{"formula": "Bi2Sb3P3", "sg": "C2/m", "xc": "r2SCAN+rVV10", "magnetic moment [μB per atom]": 0.00}
{"formula": "Fe₄N", "sg": "P6₃/mmc, No. 194", "xc": "DFT-r2SCAN", "magnetic moment [μB per atom]": 2.25, "lab value": "Fe4N (Pm-3m): saturation moment per atom 1.78 μB"}